DFT results

r²SCAN gives C diffusion within the Σ5 symmetric tilt grain boundary with (310) boundary plane and [001] tilt axis in fcc Cu (remark: this method missed its lab check) a solute segregation energy from the preferred site in bulk copper (negative for binding) of -0.96 eV.